Computed values

At the SCAN level, SrPb3O4 (space group I4mm) (remark: doubtful) shows a hole effective mass mh* harmonically averaged over directions of 2.276 m_0.
At the PET-OMat-S (machine-learned potential) level, BaPt2Cd (space group R-3m) shows a lowest optical-branch frequency at the BZ center (negative for an imaginary mode) of 45.78 cm⁻¹.
According to LDA+SOC, tetragonal ZrRuZn₂ intermetallic (space group P4/mmm) (keeping the ZrRuAu₂ lattice) (remark: doubtful) has an avg. Fermi velocity vF of 4.077 10⁵ m/s.
At the optB88-vdW level, tetragonal HfIr intermetallic (space group P4/mmm) shows an electronic density of states near the Fermi level (within about 0.2 eV) of 0.791 states/eV per atom and an avg. Fermi velocity vF of 4.854 10⁵ m/s.
According to PBEsol, hexagonal zirconium cobalt selenide Zr₆CoSe₂ (space group P6̄2m) has a V/N of 18.7 Å^3/atom.
According to HSE12, alpha-Ti has an electronic density of states near the Fermi level (within about 0.4 eV) of 0.560 states/eV per atom.
At the SevenNet-l3i5 (machine-learned potential) level, tetragonal NbVW₂ intermetallic (space group P4/mmm) (remark: without LO-TO splitting) shows a highest phonon wavenumber at q = 0 (without LO–TO splitting) of 250 cm⁻¹.
According to LDA, tetragonal Y₂SbO₂ (space group I4/mmm) has a lowest optical-branch frequency at the BZ center (negative for an imaginary mode) of 74.64 cm⁻¹.
At the MACE-MPA-0 (machine-learned potential) level, monoclinic Ta₃NbC₂Se₄ (space group Cm) (remark: doubtful: it includes the strain energy of another functional's geometry) shows a mixing energy relative to Nb₂CSe₂ and Ta₂CSe₂ in the R3̄m structure of -5.063 meV/atom.
At the r2SCAN level, CdHg2Zn2S5 (space group R3m) shows a V/N of 23.2 Å^3/atom.
According to r2SCAN, YSi2 (space group P6/mmm) has an electronic density of states near the Fermi level (within about 0.2 eV) of 0.553 states/eV per atom and an avg. Fermi velocity vF of 7.393 10⁵ m/s.
At the PBEsol level, tetragonal Ni₂CuAl intermetallic (space group P4/mmm) shows a single-crystal elastic constant C13 of 165.2 GPa, a single-crystal elastic constant C33 of 239.3 GPa, a single-crystal elastic constant C44 of 142.8 GPa, a Drude ħω_p (rms average over x, y and z) of 3.917 eV, a basal-plane Drude plasma energy ħω_p of 3.400 eV and a c-axis unscreened plasma energy of 4.787 eV.